{"compound": "trigonal Ni8O7", "space_group": "P-3m1", "method": "r2SCAN meta-GGA", "largest atomic moment [μB]": 1.57, "magnetisation [T]": 0.06, "size of the spin polarisation at Fermi level [%]": 55, "lead of parallel spins over the best other order [meV per magnetic atom]": -145}
{"compound": "hexagonal TaCo3", "space_group": "P6_3/mmc", "method": "r2SCAN meta-GGA", "largest atomic moment [μB]": 1.10, "magnetisation [T]": 0.00, "size of the spin polarisation at Fermi level [%]": 0.00, "lead of parallel spins over the best other order [meV per magnetic atom]": -5}
{"compound": "rhombohedral Ca15Sn16RuO48", "space_group": "R3", "method": "B3LYP", "remark": "the magnetic order is undecided", "largest atomic moment [μB]": 1.24, "magnetisation [T]": 0.02}
{"compound": "triclinic La3B3N", "space_group": "P-1", "method": "r2SCAN meta-GGA", "remark": "the magnetic order is undecided", "largest atomic moment [μB]": 0.12, "magnetisation [T]": 0.08, "size of the spin polarisation at Fermi level [%]": 0.00}